AuAlTe (space group C2/m) by r2SCAN+rVV10 => free-carrier plasma frequency 1.54 eV, RMS Fermi velocity 5.23 ×10⁵ m/s, ρλ 115 ×10⁻¹⁶ Ω m², minimum plasma frequency 1.33 eV, largest principal plasma frequency 1.67 eV, product of bulk resistivity and mean free path (ρ0λ) along the optimal axis 104 ×10⁻¹⁶ Ω m²
Er2Ni21B6 (space group Fm-3m) by DFT-r2SCAN => free-carrier plasma frequency 2.75 eV, RMS Fermi velocity 2.51 ×10⁵ m/s, ρλ 19.2 ×10⁻¹⁶ Ω m², transport spin polarization Pt 25 %
AlZnZr (space group P6₃/mmc) by DFT-r2SCAN => free-carrier plasma frequency 4.07 eV, RMS Fermi velocity 5.74 ×10⁵ m/s, ρλ 17.6 ×10⁻¹⁶ Ω m², minimum plasma frequency 2.87 eV, largest principal plasma frequency 5.76 eV, product of bulk resistivity and mean free path (ρ0λ) along the optimal axis 9.54 ×10⁻¹⁶ Ω m²
PdLaBN (space group P4/nmm) by DFT-r2SCAN => free-carrier plasma frequency 4.66 eV, RMS Fermi velocity 5.62 ×10⁵ m/s, ρλ 13.3 ×10⁻¹⁶ Ω m², minimum plasma frequency 4.52 eV, largest principal plasma frequency 4.73 eV, product of bulk resistivity and mean free path (ρ0λ) along the optimal axis 12.5 ×10⁻¹⁶ Ω m²
Ga₃PtMg₃Si₂ (space group P6̄2m) by DFT-r2SCAN => free-carrier plasma frequency 4.48 eV, RMS Fermi velocity 8.75 ×10⁵ m/s, ρλ 22.5 ×10⁻¹⁶ Ω m², minimum plasma frequency 4.03 eV, largest principal plasma frequency 5.26 eV, product of bulk resistivity and mean free path (ρ0λ) along the optimal axis 17.7 ×10⁻¹⁶ Ω m²
Fe₄Sr₂CP₃ (space group Amm2) by DFT-r2SCAN => free-carrier plasma frequency 1.57 eV, RMS Fermi velocity 2.25 ×10⁵ m/s, ρλ 47.3 ×10⁻¹⁶ Ω m², minimum plasma frequency 0.98 eV, largest principal plasma frequency 2.12 eV, product of bulk resistivity and mean free path (ρ0λ) along the optimal axis 27.0 ×10⁻¹⁶ Ω m²
Cu6GaSi (space group P-6m2) by DFT-r2SCAN => free-carrier plasma frequency 7.36 eV, RMS Fermi velocity 9.28 ×10⁵ m/s, ρλ 8.69 ×10⁻¹⁶ Ω m², minimum plasma frequency 7.01 eV, largest principal plasma frequency 8.02 eV, product of bulk resistivity and mean free path (ρ0λ) along the optimal axis 7.57 ×10⁻¹⁶ Ω m²
ZnCaSrSi₃ (space group Fmmm) by DFT-r2SCAN => free-carrier plasma frequency 3.38 eV, RMS Fermi velocity 5.10 ×10⁵ m/s, ρλ 23.3 ×10⁻¹⁶ Ω m², minimum plasma frequency 2.25 eV, largest principal plasma frequency 3.87 eV, product of bulk resistivity and mean free path (ρ0λ) along the optimal axis 18.8 ×10⁻¹⁶ Ω m²
Ca3ZnAl4 (space group Pmmn) by DFT-r2SCAN => free-carrier plasma frequency 2.59 eV, RMS Fermi velocity 5.23 ×10⁵ m/s, ρλ 42.0 ×10⁻¹⁶ Ω m², minimum plasma frequency 1.73 eV, largest principal plasma frequency 3.26 eV, product of bulk resistivity and mean free path (ρ0λ) along the optimal axis 33.1 ×10⁻¹⁶ Ω m²
GaCuTi₆ (space group P4/mmm) by DFT-r2SCAN => free-carrier plasma frequency 2.11 eV, RMS Fermi velocity 1.76 ×10⁵ m/s, ρλ 21.8 ×10⁻¹⁶ Ω m², minimum plasma frequency 1.77 eV, largest principal plasma frequency 2.26 eV, product of bulk resistivity and mean free path (ρ0λ) along the optimal axis 19.5 ×10⁻¹⁶ Ω m²
Sc2Pd4CuSn (space group R-3m) by DFT-r2SCAN => free-carrier plasma frequency 4.70 eV, RMS Fermi velocity 5.84 ×10⁵ m/s, ρλ 13.5 ×10⁻¹⁶ Ω m², minimum plasma frequency 4.29 eV, largest principal plasma frequency 4.89 eV, product of bulk resistivity and mean free path (ρ0λ) along the optimal axis 12.5 ×10⁻¹⁶ Ω m²
Ca2IrPt3Sn4 (space group P-4m2) by DFT-r2SCAN => free-carrier plasma frequency 4.34 eV, RMS Fermi velocity 6.71 ×10⁵ m/s, ρλ 18.1 ×10⁻¹⁶ Ω m², minimum plasma frequency 3.14 eV, largest principal plasma frequency 4.83 eV, product of bulk resistivity and mean free path (ρ0λ) along the optimal axis 14.3 ×10⁻¹⁶ Ω m²
TbPd2Ge (space group Pnma) by DFT-r2SCAN => free-carrier plasma frequency 2.32 eV, RMS Fermi velocity 3.41 ×10⁵ m/s, ρλ 33.5 ×10⁻¹⁶ Ω m², minimum plasma frequency 1.87 eV, largest principal plasma frequency 2.70 eV, product of bulk resistivity and mean free path (ρ0λ) along the optimal axis 25.2 ×10⁻¹⁶ Ω m²
Rh₂ScSi₃ (space group I4/mmm) by DFT-r2SCAN => free-carrier plasma frequency 3.19 eV, RMS Fermi velocity 4.13 ×10⁵ m/s, ρλ 21.8 ×10⁻¹⁶ Ω m², minimum plasma frequency 1.48 eV, largest principal plasma frequency 3.76 eV, product of bulk resistivity and mean free path (ρ0λ) along the optimal axis 16.0 ×10⁻¹⁶ Ω m²
ReKOBr₄ (space group C2/m) by r2SCAN+rVV10 => free-carrier plasma frequency 1.98 eV, RMS Fermi velocity 7.42 ×10⁵ m/s, ρλ 92.5 ×10⁻¹⁶ Ω m², minimum plasma frequency 0.06 eV, largest principal plasma frequency 3.43 eV, product of bulk resistivity and mean free path (ρ0λ) along the optimal axis 30.9 ×10⁻¹⁶ Ω m²
AlPtRhTi (space group I4̄m2) by DFT-r2SCAN => free-carrier plasma frequency 2.89 eV, RMS Fermi velocity 4.69 ×10⁵ m/s, ρλ 29.6 ×10⁻¹⁶ Ω m², minimum plasma frequency 2.15 eV, largest principal plasma frequency 3.96 eV, product of bulk resistivity and mean free path (ρ0λ) along the optimal axis 17.8 ×10⁻¹⁶ Ω m²
In₂Cu₃Ba (space group Cmcm) by DFT-r2SCAN => free-carrier plasma frequency 3.60 eV, RMS Fermi velocity 4.85 ×10⁵ m/s, ρλ 20.7 ×10⁻¹⁶ Ω m², minimum plasma frequency 2.87 eV, largest principal plasma frequency 4.28 eV, product of bulk resistivity and mean free path (ρ0λ) along the optimal axis 15.2 ×10⁻¹⁶ Ω m²
GaZn₂Mg (space group Cmcm) by DFT-r2SCAN => free-carrier plasma frequency 5.87 eV, RMS Fermi velocity 11.1 ×10⁵ m/s, ρλ 16.6 ×10⁻¹⁶ Ω m², minimum plasma frequency 4.87 eV, largest principal plasma frequency 7.08 eV, product of bulk resistivity and mean free path (ρ0λ) along the optimal axis 11.8 ×10⁻¹⁶ Ω m²
NiAgS₄ (space group P2/c) by DFT-r2SCAN => free-carrier plasma frequency 2.28 eV, RMS Fermi velocity 2.28 ×10⁵ m/s, ρλ 24.2 ×10⁻¹⁶ Ω m², minimum plasma frequency 1.64 eV, largest principal plasma frequency 2.79 eV, product of bulk resistivity and mean free path (ρ0λ) along the optimal axis 17.6 ×10⁻¹⁶ Ω m²
RhRuNi (space group Imm2) by DFT-r2SCAN => free-carrier plasma frequency 5.68 eV, RMS Fermi velocity 3.98 ×10⁵ m/s, ρλ 6.49 ×10⁻¹⁶ Ω m², minimum plasma frequency 5.11 eV, largest principal plasma frequency 6.34 eV, product of bulk resistivity and mean free path (ρ0λ) along the optimal axis 5.50 ×10⁻¹⁶ Ω m²
Ga₅Cu₂Ba (space group Immm) by DFT-r2SCAN => free-carrier plasma frequency 4.98 eV, RMS Fermi velocity 7.25 ×10⁵ m/s, ρλ 15.4 ×10⁻¹⁶ Ω m², minimum plasma frequency 4.33 eV, largest principal plasma frequency 5.72 eV, product of bulk resistivity and mean free path (ρ0λ) along the optimal axis 12.4 ×10⁻¹⁶ Ω m²
In₂Mg₁₅Ba₂ (space group R3̄m) by DFT-r2SCAN => free-carrier plasma frequency 2.92 eV, RMS Fermi velocity 5.19 ×10⁵ m/s, ρλ 32.3 ×10⁻¹⁶ Ω m², minimum plasma frequency 2.74 eV, largest principal plasma frequency 3.26 eV, product of bulk resistivity and mean free path (ρ0λ) along the optimal axis 27.1 ×10⁻¹⁶ Ω m²
AlZn₄Mg (space group Immm) by DFT-r2SCAN => free-carrier plasma frequency 9.37 eV, RMS Fermi velocity 13.9 ×10⁵ m/s, ρλ 8.02 ×10⁻¹⁶ Ω m², minimum plasma frequency 8.69 eV, largest principal plasma frequency 10.26 eV, product of bulk resistivity and mean free path (ρ0λ) along the optimal axis 6.74 ×10⁻¹⁶ Ω m²
Sn₄AgSe₅ (space group I4/m) by r2SCAN+rVV10 => free-carrier plasma frequency 3.29 eV, RMS Fermi velocity 6.16 ×10⁵ m/s, ρλ 29.3 ×10⁻¹⁶ Ω m², minimum plasma frequency 2.74 eV, largest principal plasma frequency 4.17 eV, product of bulk resistivity and mean free path (ρ0λ) along the optimal axis 18.2 ×10⁻¹⁶ Ω m²